{"compound": "LuLa3S4F4", "space_group": "#44", "method": "r2SCAN", "hole effective mass m_h* harmonically averaged over directions [m0]": 0.562, "maximum phonon frequency at Γ (simulation cell) [cm-1]": 394.3, "ΔE_mix vs. P63/mmc LaSF and P63/mmc LuSF [meV/atom]": 23.32}
{"compound": "SnCdCuAgSe3S", "space_group": "#1", "method": "HSE06", "hole effective mass m_h* harmonically averaged over directions [m0]": 0.258, "ΔE_mix vs. I-4 AgCuCdSnSe4 and I-4 AgCuCdSnS4 [meV/atom]": 2.182}
{"compound": "MgSbAs", "space_group": "#33", "method": "optPBE-vdW", "hole effective mass m_h* harmonically averaged over directions [m0]": 0.525, "Hill shear modulus [GPa]": 14.36, "Hill-averaged Young's modulus [GPa]": 38.03, "maximum phonon frequency at Γ (simulation cell) [cm-1]": 292.4, "ΔE_mix vs. Pna21 MgSb2 and Pna21 MgAs2 [meV/atom]": 7.210, "Hill-averaged Poisson ratio": 0.324}
{"compound": "HfPb2GeN4", "space_group": "#8", "method": "r2SCAN", "hole effective mass m_h* harmonically averaged over directions [m0]": 0.803}
{"compound": "LiNaK2S2", "space_group": "#115", "method": "AK13", "remark": "doubtful", "hole effective mass m_h* harmonically averaged over directions [m0]": 2.220}
{"compound": "YNbO4", "space_group": "Cmcm", "method": "WC", "remark": "doubtful", "hole effective mass m_h* harmonically averaged over directions [m0]": 2.209}
{"compound": "ZnLa2SrO5", "space_group": "#140", "method": "PBEsol+D3(BJ)", "hole effective mass m_h* harmonically averaged over directions [m0]": 1.006}
{"compound": "SnGaAgO4", "space_group": "#82", "method": "rVV10", "remark": "doubtful: the gap is so narrow that the bands may be inverted", "hole effective mass m_h* harmonically averaged over directions [m0]": 2.928}
{"compound": "SiGe3Cl8", "space_group": "Pm", "method": "rVV10", "hole effective mass m_h* harmonically averaged over directions [m0]": 0.423, "Hill shear modulus [GPa]": 7.33, "Hill-averaged Young's modulus [GPa]": 18.29, "maximum phonon frequency at Γ (simulation cell) [cm-1]": 560.9, "ΔE_mix vs. Pnma SiCl2 and Pnma GeCl2 [meV/atom]": 3.400, "Hill-averaged Poisson ratio": 0.248}
{"compound": "InCdTlCl6", "space_group": "#149", "method": "PBEsol", "hole effective mass m_h* harmonically averaged over directions [m0]": 0.799, "Hill shear modulus [GPa]": 7.09, "Hill-averaged Young's modulus [GPa]": 18.99, "c11 [GPa]": 39.62, "c12 [GPa]": 22.37}
{"compound": "SnMg4SiO8", "space_group": "#216", "method": "r2SCAN", "remark": "doubtful", "hole effective mass m_h* harmonically averaged over directions [m0]": 2.033}
{"compound": "CaTlSCl", "space_group": "R3m", "method": "rVV10", "hole effective mass m_h* harmonically averaged over directions [m0]": 0.648, "Hill shear modulus [GPa]": 13.60, "Hill-averaged Young's modulus [GPa]": 35.28, "c11 [GPa]": 53.60, "c12 [GPa]": 20.49}
{"compound": "Sn2BO3Br", "space_group": "#150", "method": "PBEsol", "hole effective mass m_h* harmonically averaged over directions [m0]": 0.977, "Hill shear modulus [GPa]": 17.04, "Hill-averaged Young's modulus [GPa]": 44.34, "c11 [GPa]": 82.79, "c12 [GPa]": 49.97}
{"compound": "ZnGa4As4S", "space_group": "R3m", "method": "r2SCAN", "hole effective mass m_h* harmonically averaged over directions [m0]": 0.164}
{"compound": "Mg2ZnCdS4", "space_group": "I-4", "method": "LDA+U", "hole effective mass m_h* harmonically averaged over directions [m0]": 0.500, "Hill shear modulus [GPa]": 21.70, "Hill-averaged Young's modulus [GPa]": 58.84, "maximum phonon frequency at Γ (simulation cell) [cm-1]": 368.9, "ΔE_mix vs. I-42d MgZnS2 and I-42d MgCdS2 [meV/atom]": 2.593, "Hill-averaged Poisson ratio": 0.356}
{"compound": "Pb3GeS4", "space_group": "#38", "method": "LDA", "remark": "doubtful", "hole effective mass m_h* harmonically averaged over directions [m0]": 0.176}
{"compound": "HfMgGeO5", "space_group": "#36", "method": "PBEsol", "remark": "doubtful", "hole effective mass m_h* harmonically averaged over directions [m0]": 2.708}
{"compound": "Na2MgSiSe4", "space_group": "#121", "method": "r2SCAN", "hole effective mass m_h* harmonically averaged over directions [m0]": 1.128}
{"compound": "CdMg3SSeTe2", "space_group": "#8", "method": "PBEsol", "remark": "doubtful", "hole effective mass m_h* harmonically averaged over directions [m0]": 0.389}
{"compound": "magnesium gallium selenide", "space_group": "#111", "method": "SOGGA", "remark": "doubtful", "hole effective mass m_h* harmonically averaged over directions [m0]": 0.789}
{"compound": "ThRbCsGeS4", "space_group": "#10", "method": "mBEEF", "hole effective mass m_h* harmonically averaged over directions [m0]": 0.744}
{"compound": "PbSiS4", "space_group": "#82", "method": "PBEsol", "hole effective mass m_h* harmonically averaged over directions [m0]": 0.614, "Hill shear modulus [GPa]": 9.52, "Hill-averaged Young's modulus [GPa]": 23.76, "c11 [GPa]": 28.43, "c12 [GPa]": 0.76}
{"compound": "HgPtNbLi", "space_group": "#216", "method": "rSCAN", "hole effective mass m_h* harmonically averaged over directions [m0]": 0.296}
{"compound": "ZnHg2PbTe4", "space_group": "#156", "method": "v2-sregTM", "hole effective mass m_h* harmonically averaged over directions [m0]": 0.216}